* reaction Ru(C2H5)Cp(CO)2* → Ru(C2H5)Cp(CO)* + CO* on Ru(10-15) precovered with 8.9 NH per nm², lateral cell area: 1.69 nm²: rev-vdW-DF2 Ru–C distance in the transition state, breaking bond 2.78 Å, magnitude of the imaginary frequency at the transition state in the rigid-slab approximation 118 cm-1, net charge on the adsorbate at the saddle point (Bader partitioning) -0.99 e, zero-point energy correction to the forward activation energy -0.05 eV